Calculated properties

PBE predicts that InFeO3 [Pm-3m] has a DOS within ~0.2 eV of E$_F$ of 0.450 states/eV per atom, a spin polarization P close to the Fermi level of -52.12 % and a largest local magnetic moment (spin contribution) of 2.431 Bohr magnetons.
vdW-DF-C09 gives Pb$_2$Ge$_2$C [#8] (lattice fixed to that of Sn$_2$Ge$_2$C) (remark: doubtful) a DOS within ~0.2 eV of E$_F$ of 0.266 states/eV per atom.
optB88-vdW predicts that WReSeTe$_3$ [#156] has a DOS within ~0.2 eV of E$_F$ of 0.519 states/eV per atom.
r2SCAN predicts that HfVN2 [P-6m2] has a DOS within ~0.2 eV of E$_F$ of 0.439 states/eV per atom and a Fermi-surface average of v$_F$ of 3.299 10⁵ m/s.
PBEsol predicts that SnZnTe$_2$ [#166] (under 3 GPa) has a DOS within ~0.2 eV of E$_F$ of 0.323 states/eV per atom and a Fermi-surface average of v$_F$ of 8.537 10⁵ m/s.
PBEsol predicts that PdPtTe2 [Pmmm] (+1.5% uniaxial strain along [001]) has a DOS within ~0.2 eV of E$_F$ of 0.217 states/eV per atom, a Fermi-surface average of v$_F$ of 4.564 10⁵ m/s, an E(ε) − E(0) of 1.185 meV atom⁻¹ and a stress along the uniaxial loading direction (positive for tension) of 0.935 GPa.
r2SCAN gives BaPd2SbBi [Pmm2] a DOS within ~0.2 eV of E$_F$ of 0.515 states/eV per atom.
PBEsol predicts that Co2VSi [Fm-3m] (on the lattice of Co2FeSi) has a DOS within ~0.2 eV of E$_F$ of 1.022 states/eV per atom, a Fermi-surface average of v$_F$ of 1.914 10⁵ m/s, a spin polarization P close to the Fermi level of 21.59 % and a largest local magnetic moment (spin contribution) of 0.968 Bohr magnetons.
LAK gives HfTi$_3$C$_3$N [#160] ((0001) plane strained biaxially by -0.5%) a DOS within ~0.2 eV of E$_F$ of 0.157 states/eV per atom.
PBEsol gives HfAg$_5$Sn$_2$ [#25] ((100) plane strained biaxially by +2%) a DOS within ~0.2 eV of E$_F$ of 0.422 states/eV per atom, an E(ε) − E(0) of 6.694 meV atom⁻¹ and an average in-plane stress (tensile positive) of 2.734 GPa.
PBE predicts that Pt$_4$Pd [#166] ((0001) biaxial strain, ε$_∥$ = +1.6%, ε$_⊥$ = 0) has a DOS within ~0.2 eV of E$_F$ of 1.974 states/eV per atom, an E(ε) − E(0) of 12.19 meV atom⁻¹ and an average in-plane stress (tensile positive) of 7.340 GPa.
rev-vdW-DF2 gives Pt3TeSe5 [P3m1] (+1.6% biaxial strain in the (0001) plane) (remark: doubtful) a DOS within ~0.2 eV of E$_F$ of 0.362 states/eV per atom.
optB88-vdW predicts that WTi2 [I4/mmm] (+0.75% biaxial strain in the (001) plane) has a DOS within ~0.2 eV of E$_F$ of 1.717 states/eV per atom and a Fermi-surface average of v$_F$ of 2.701 10⁵ m/s.
LDA gives CoNi$_3$GeSi$_3$ [#6] (remark: doubtful: the average over energy may be far from the value at the Fermi level itself, and can even change the other way) a DOS within ~0.2 eV of E$_F$ of 0.279 states/eV per atom.
r2SCAN predicts that face-centered cubic ruthenium has a DOS within ~0.2 eV of E$_F$ of 1.038 states/eV per atom and a Fermi-surface average of v$_F$ of 7.043 10⁵ m/s.
PBE predicts that LaFeS$_3$ [#221] has a DOS within ~0.2 eV of E$_F$ of 0.733 states/eV per atom, a spin polarization P close to the Fermi level of -68.96 % and a largest local magnetic moment (spin contribution) of 2.339 Bohr magnetons.